Crystal & Symmetry & Functional & Net moment [μB/atom] \\
\hline
Ag1 Cu1 F6 & R-3, #148 & HSE06+D3 & 0.00 \\
LaMgSi2 & I41/amd & r²SCAN & 0.00 \\